Simulation summary

trigonal Nb2W4C3Si3 (P3m1, no. 156) was studied in GGA-PBEsol, where its energy of formation equals -0.2 eV/atom.

orthorhombic ordered MgS0.2Se0.8 (Immm, no. 71) was studied in WC (remark: doubtful: it includes the strain energy of another functional's geometry), where its energy of formation equals -1.3 eV/atom.

monoclinic Cd2Na2SSe2 (C2/m, no. 12) was studied in PET-OMAD-S (machine-learned potential), where its energy of formation equals -0.8 eV/atom.

Within MACE-MPA-0 (machine-learned potential), rhombohedral barium gallium oxide (Ba3Ga4O9) (R-3m, no. 166) is found to have an energy of formation of -2.2 eV/atom.

tetragonal potassium silver telluride (KAgTe) (P4/nmm, no. 129) was studied in HSE, where its energy of formation equals -0.7 eV/atom.

rhombohedral zinc indium tin oxide (ZnIn2SnO6) (R-3, no. 148) was studied in GGA-PBEsol, where its energy of formation equals -1.5 eV/atom.

Within r2SCAN+D3(BJ), TaW5 (Cmmm) is found to have an energy of formation of -0.1 eV/atom.

Within PET-OMAD-S (machine-learned potential), monoclinic InKCs2Br3Cl (Pm, no. 6) is found to have an energy of formation of -1.6 eV/atom.